First-principles data

the (010) scandium dioxide surface (C2/m, no. 12) (6.7 Å slab) was studied in DFT (PBEsol), where its surface energy equals 1.43 J/m².
Within DFT (r2SCAN), the (001) Pt4Ta surface (I4/m, no. 87) (11.7 Å slab) is found to have a surface energy of 2.25 J/m².